{"compound": "4H-SiC", "space_group": "#186", "system": "defect pair of a vanadium-on-silicon substitution and a magnesium-on-silicon substitution, 4H polytype, charge 0, spin 1/2, on the hexagonal site of Si and the quasi-cubic site of Si, about C1 symmetry, nucleus: Mg with 4 C at 2.06 to 2.16 Å, part of the defect, 2.16 Å from the atom with the most spin", "method": "r2SCAN on HSE06 geometries", "quadrupole coupling eQVzz/h of ²⁵Mg [MHz]": -11.9, "net spin on the atom (in its Voronoi cell) [electrons]": 0.048}
{"compound": "hexagonal GaN", "system": "sulfur-cadmium pair (SN–CdGa), charge 0, Cs symmetry, local vibrational mode: the 2nd highest of 3, in a phonon gap", "method": "DFT (r2SCAN)", "share of the mode's kinetic energy (on the defect's S)": 0.75, "share of the mode's kinetic energy (on a Ga 2.23 Å from the defect's S)": 0.10, "share of the mode's kinetic energy (on a Ga 2.21 Å from the defect's S, the higher in share of 2 such)": 0.07, "share of the mode's kinetic energy (on a Ga 2.21 Å from the defect's S, the lower in share of 2 such)": 0.03, "angle of the motion from the c axis (for the defect's S) [degrees]": 25}
{"compound": "gas-phase dissociative electron attachment e⁻ + Ge(hmds)2 → Ge(hmds)⁻ + hmds", "system": "hmds: bis(trimethylsilyl)amido", "method": "B2GP-PLYP-D3(BJ)//ωB97X-D3(BJ)", "remark": "not checked against measurements", "thermochemical threshold energy at 0 K [eV]": 2.94}
{"compound": "diamond cubic Si", "space_group": "#227", "system": "chromium-gold pair (Cr_{i}–Au_{Si}), charge 0, spin 3/2, about C3v symmetry, nucleus: Si with 4 Si at 2.32 to 2.36 Å, 6.0 Å from the atom with the most spin, mean of 3 alike", "method": "DD-PBE0 on HSE06 geometries", "remark": "may be spin-contaminated; sensitive to the k-mesh", "net spin on the atom (in its Voronoi cell) [electrons]": -0.014}
{"compound": "reaction Ru(C6H6)(chd)* + O* → Ru(cyclo[CCHCHCHCHCH])(chd)* + OH* on Ru(10-11)", "system": "chd: 1,3-cyclohexadiene", "method": "harmonic transition-state theory on rev-vdW-DF2", "remark": "this method missed its lab check on barriers", "log10 of the forward rate constant in s⁻¹ (200 °C, per site at unit coverages)": 0.3, "log10 of the forward rate constant in s⁻¹ (300 °C, per site at unit coverages)": 2.6, "log10 of the forward rate constant in s⁻¹ (400 °C, per site at unit coverages)": 4.2}
{"compound": "zinc-blende BP", "space_group": "F-43m", "system": "Rh on B's site, in the growth that favours it most, with chemical potentials relative to the elements of -0.95 eV for Rh and -0.33 eV for B", "method": "r2SCAN with HSE06 band edges", "remark": "not checked against measurements", "formation energy with Fermi level at valence band top (charge +2) [eV]": 2.26, "formation energy with Fermi level at valence band top (charge +1) [eV]": 2.60, "formation energy with Fermi level at valence band top (charge -1) [eV]": 5.44, "formation energy with Fermi level in mid gap [eV]": 3.58}
{"compound": "the reaction Ti(CH3)2Cp2* → Ti(CH3)Cp2* + CH3* on Si-terminated C54-TiSi2(111) precovered with 8.8 Cl per nm²", "system": "1.82 nm² cell", "method": "RPBE//rev-vdW-DF2", "remark": "the surface itself rearranges; the layer rearranges into a lower form than its reference; the barrier may be far too high, as the path may not begin at the reactant's lowest pose; counts from the reactant's rearranged layer; the top may be too high, as its layer is in a higher form than the reactant's; may include a further rebuilding of the surface; no saddle, and the path may rise further; the reactant is unbound in this method, so this means little", "energy of the proposed path's top above the adsorbed reactant [eV]": 0.93}
{"compound": "MgAl2O4 spinel", "space_group": "#227", "system": "gold-on-magnesium substitution (AuMg), with the pure elements as reservoirs", "method": "r2SCAN with HSE06 band edges", "remark": "not checked against measurements", "formation energy with Fermi level in mid gap [eV]": 8.57, "most stable charge with Fermi level in mid gap [e]": -1}
{"compound": "β-Si3N4(0001) surface terminated with 6.0 F and 6.0 NH per nm²", "system": "ligand transfer F* + AlCl(CH3)2 → Cl* + AlF(CH3)2, which hands Cl to a top Si atom (originally bonded to 3 N and 1 F), 1.50 nm² cell", "method": "transition-state theory on RPBE//r2SCAN+rVV10", "remark": "r2SCAN+rVV10 missed its lab check on barriers; a higher saddle may lie on the way", "log10 of the rate of crossing the barrier in s⁻¹ (from the gas at 1 Torr, per free site, 150 °C)": -21.0, "log10 of the rate of crossing the barrier in s⁻¹ (from the gas at 1 Torr, per free site, 250 °C)": -17.1, "log10 of the rate of crossing the barrier in s⁻¹ (from the gas at 1 Torr, per free site, 350 °C)": -14.4}
{"compound": "adsorbed W monomer on TiN(111) with a full NH overlayer that continues the N sublattice", "method": "RPBE", "remark": "the same calculation in r2SCAN+rVV10 missed its lab check on barriers; the adatom is metastable, as it's lower once it enters or rearranges the surface; it may sink or react before it hops; it has partly or wholly broken a bond of the surface; an idealized termination", "hopping diffusion barrier in the easiest direction [eV]": 1.803}
{"compound": "third saddle point in the aqueous-phase reaction of F⁻ with the Hf-O bond of Hf(OH)3-OHf(OH)3 (HfO2 cluster model)", "system": "2 further explicit waters, etchant at 1 mol/L, a path on which the metal first binds the new group; at this point: Hf-O breaks and H transfer", "method": "ωB97M-V/SMD//B3LYP-D4", "Hf-O Wiberg bond order (bond to the leaving group)": 0.07, "intrinsic atomic orbital charge on the central Hf [e]": 1.76, "intrinsic atomic orbital charge on the leaving O [e]": -0.88}
{"compound": "beta-Ga2O3", "system": "vacancy-aluminum pair (VO–AlGa), on the Ga site with 6 O neighbours at a mean 2.00 Å and the O site with 3 Ga neighbours at a mean 1.87 Å, net spin 1 μB at charge +1 and 0 μB at charge 0, in a metastable form at charge +1", "method": "r2SCAN + one-dimensional multiphonon theory with HSE06 coupling", "remark": "one charge is never the lowest (negative U); the pair isn't bound at some charges; the host also self-traps holes; from an extrapolated curve; such values missed their lab check badly, and real capture can be far faster", "direct multiphonon capture cross-section at 300 K (hole capture at charge 0) [cm²]": 4.5e-15}
{"compound": "amorphous Ga-Zn-O with Ga:Zn = 5:1", "system": "O atom (neighbours Ga at 1.81 Å (which has 4 O), Ga at 1.96 Å (5 O), Ga at 2.00 Å (5 O)), defect-free, quenched sample 6, 1 eV broadening, energy scale calibrated to ZnO's measured peak", "method": "r2SCAN with a full core hole", "remark": "not checked against measurements; a learned potential made the glass", "peak cross-section of the O K-edge absorption (1st of 3 peaks) [Mb]": 1.32, "peak cross-section of the O K-edge absorption (2nd of 3 peaks) [Mb]": 0.75, "peak cross-section of the O K-edge absorption (3rd of 3 peaks) [Mb]": 0.47}
{"compound": "surface-fluorinated (-111)-oriented monoclinic HfO2 (fluorine areal density 18.3 nm⁻²)", "system": "N atom (bonded to 2 C and Hf; one of 3 alike) of intact adsorbed Hf(NEtMe)4, coverage 0.76 per nm²", "method": "HSE06 ΔSCF on r2SCAN+rVV10 geometries", "remark": "its lab check passed, but had no case like this; the surface is metastable, as it has a lower form; a bond of the surface opens", "core-level N 1s binding energy (from the vacuum level of the adsorbate-free surface, calibrated to one measured line) [eV]": 403.79}
{"compound": "θ-Al2O3", "space_group": "C2/m", "system": "interstitial K, in the lowest form on its migration path", "method": "DFT (PBEsol)", "remark": "not checked against measurements", "relaxation volume (charge +1, Fermi level at the valence band top) [Å³]": 18.1, "relaxation volume (charge +1, Fermi level at the conduction band bottom) [Å³]": 25.2}
{"compound": "amorphous In-Ga-O with In:Ga = 1:5", "system": "O atom (bonded to 1 In and 2 Ga; 3.37 Å from the defect) at interstitial H (charge +1; as a hydroxyl; nearest metals Ga at 2.4 Å, Ga at 2.5 Å, Ga at 2.6 Å, In at 2.8 Å and Ga at 2.8 Å)", "method": "LAK on r2SCAN geometries", "remark": "such values missed their lab check; a learned potential made the glass", "quadrupole coupling C_Q of ¹⁷O [MHz]": -4.52}
{"compound": "aqueous speciation reaction [Ta(C2H3O2)2(OH)3] + H2O = [TaO(C2H3O2)2(OH)2(H2O)]^- + H^+", "system": "ligand, in any protonation state: acetate", "method": "r2SCAN-D4/SMD//B3LYP-D4 with 12 explicit outer waters", "remark": "the same calculation in ωB97M-V/SMD missed its lab check; the method's mean absolute error on like measurements is 2.6 log units", "pKa at 25 °C": 0.0}
{"compound": "low-cristobalite SiO2(101) (single-silanol coverage: 4.9 nm⁻²)", "system": "band of the C-C stretch of CH3 bonded to C (mixed with the C-C stretch of CH2 bonded to C and Si; one mode per cell) at the reacting site after the step O-H* + Si(nPr)Cl3 → O-Si(nPr)Cl2* + HCl, 1.6 nm² cell", "method": "r2SCAN+rVV10", "remark": "such values missed their lab check in r2SCAN+rVV10; the product may have lower forms", "harmonic wavenumber [cm-1]": 1047, "harmonic wavenumber with D in place of H [cm-1]": 866}
{"compound": "NH3* on Ir(211) at an acac precoverage of 1.6 nm⁻²", "system": "1.82 nm² cell, acac: acetylacetonate", "method": "rev-vdW-DF2", "remark": "the layer rearranges into a lower form than its reference; the search may have missed a lower arrangement of the layer", "shortest bond from adsorbate N to surface Ir [Å]": 2.15, "longest N-H bond length within the adsorbate [Å]": 1.03}
{"compound": "gaseous WO2H(OiPr)", "system": "name: hydrido(isopropoxo)dioxotungsten", "method": "binary-encounter-Bethe (BEB) theory on G0W0 levels//ωB97X-D3(BJ)", "remark": "not checked against measurements", "total electron-impact ionization cross section at 12 eV [Å²]": 0.0974, "total electron-impact ionization cross section at 15 eV [Å²]": 1.44, "total electron-impact ionization cross section at 20 eV [Å²]": 5.24, "total electron-impact ionization cross section at 30 eV [Å²]": 10.9, "total electron-impact ionization cross section at 50 eV [Å²]": 16.0, "total electron-impact ionization cross section at 70 eV [Å²]": 17.5}
{"compound": "an α-In2Se3-type monolayer of In2S2Se (S-In-Se-In-S from the bottom)", "system": "in a form with sixfold metals and the middle anion centred (AbCaB), on the polar form's lattice", "method": "DFT (PBEsol)", "remark": "not checked against measurements", "energy relative to the polar form [meV per 5-atom cell]": -57.86}
{"compound": "Au_n cluster (n = 4) adsorbed on a 1T-phase SnS2 monolayer", "system": "unreacted with the surface", "method": "rev-vdW-DF2", "remark": "the same calculation in r2SCAN+rVV10 missed its lab check", "energy of the heaped or upright form less the flat-lying form [eV]": -0.63}
{"compound": "N2 O1 Si2", "space_group": "#36", "system": "phosphorus-aluminum pair (PSi–AlSi), in its lowest form at each charge", "method": "DD-r2SCAN", "remark": "the supercell may bias an open shell's anisotropy; not checked against measurements", "slope of the formation energy with tensile biaxial strain in the (001) plane (charge +1, Fermi level at the valence band top) [meV/%]": 18, "slope of the formation energy with tensile strain under uniaxial stress along [100] (charge +1, Fermi level at the valence band top) [meV/%]": 3}
{"compound": "amorphous In-Ga-O with In:Ga = 1:1", "system": "O atom (bonded to 2 In and 1 Ga; 3.79 Å from the defect) at interstitial H (charge +1; as a hydroxyl; nearest metals In at 2.5 Å, Ga at 2.5 Å, Ga at 2.7 Å, Ga at 3.1 Å and Ga at 3.1 Å)", "method": "LAK on r2SCAN geometries", "remark": "such values missed their lab check; a learned potential made the glass; includes a lasting rearrangement of the glass", "quadrupole coupling C_Q of ¹⁷O [MHz]": 4.45}
{"compound": "monoclinic ZrO2", "system": "titanium-carbon pair (TiZr–CO), charge +1, spin 1/2, on the O site with 3 Zr at a mean 2.09 Å, about C1 symmetry", "method": "PBEsol on HSE06 geometries", "remark": "this charge is never the stable one", "net spin on all the C atoms [electrons]": 0.51, "net spin on all the O atoms [electrons]": 0.27, "net spin on all the Ti atoms [electrons]": 0.14, "net spin on all the Zr atoms [electrons]": 0.08}
{"compound": "Cl-terminated Si0.5Ge0.5(100)-(2×1) (one Cl per dimer atom)", "system": "one impact of a neutral 25 eV Ar atom, incident along the normal, aimed at a point 0.1 Å from the middle of the widest gap between the top atoms, on a line that passes 1.85 Å from Ge 1.2 Å below the top and 0.23 Å from Ge 2.5 Å below the top, slab at 0 K, at the moment of the greatest force on the projectile", "method": "r2SCAN molecular dynamics", "remark": "the slab is thin for this impact; one trajectory, not a mean", "depth of the projectile (below the host's highest atom, negative above it) [Å]": 1.09}
{"compound": "wurtzite GaN with 16.7% Zn and 16.7% Zr on the cation sublattice", "system": "(0001) film at -2% biaxial strain, one quasi-random Ga32Zn8Zr8N48 cell, lowest unconstrained path found for polarization reversal in 48 formula units", "method": "r2SCAN+rVV10", "remark": "not checked against measurements", "switching barrier [meV per formula unit]": 103.4}
{"compound": "one adsorbed Sn atom on an W(100) substrate", "method": "transition-state theory on r2SCAN+rVV10", "remark": "this method missed its lab check on barriers; the slab's magnetism may be an artefact; the prefactor is assumed, and may be tenfold off", "rate per path of exchange with a surface atom (25 °C) [s⁻¹]": 7.1e-20, "rate per path of exchange with a surface atom (100 °C) [s⁻¹]": 1.7e-13, "rate per path of exchange with a surface atom (250 °C) [s⁻¹]": 3.4e-06, "rate per path of exchange with a surface atom (400 °C) [s⁻¹]": 0.037}
{"compound": "PtAl2", "space_group": "Fm-3m", "system": "Ti migration by the vacancy mechanism, on Al's site, paired with a vacancy of Al", "method": "DFT (r2SCAN)", "remark": "not checked against measurements", "solute-vacancy binding energy (positive if they attract) [eV]": 0.13}
{"compound": "Si3Ge in the P-4m2 structure with 6.25% substitution of Ge by Zn (7.5×10²⁰ cm⁻³)", "system": "ordered alloy, periodic array of neutral dopants, at the undoped r2SCAN lattice, no spin-orbit coupling", "method": "HSE06 on r2SCAN geometries", "remark": "not checked against measurements", "shift on doping of the lowest level into which the valence band edge splits [eV]": -0.687, "spectral weight of the lowest level into which the valence band edge splits [%]": 15, "shift on doping of the second-lowest level into which the valence band edge splits [eV]": 0.327, "spectral weight of the second-lowest level into which the valence band edge splits [%]": 83}
{"compound": "wurtzite ZnO", "space_group": "P63mc", "system": "Ir on Zn's site, charge 0, spin 3/2, about C3v symmetry, nucleus: Zn with 4 O at 1.96 to 1.98 Å, 3.26 Å from the atom with the most spin, mean of 6 alike", "method": "PBEsol on HSE06 geometries", "quadrupole coupling eQVzz/h of ⁶⁷Zn [MHz]": -3.08, "net spin on the atom (in its Voronoi cell) [electrons]": 0.013}
{"compound": "Al3 Nb1", "space_group": "#139", "system": "beryllium-on-aluminum substitution (BeAl), the lowest of the inequivalent sites, rich limits set by the pure elements or spontaneous vacancies, ignoring other compounds", "method": "PBEsol on r2SCAN geometries", "remark": "not checked against measurements", "solution energy (Nb-rich, Be from bulk Be) [eV]": 0.16, "solution energy (Al-rich, Be from bulk Be) [eV]": 0.72}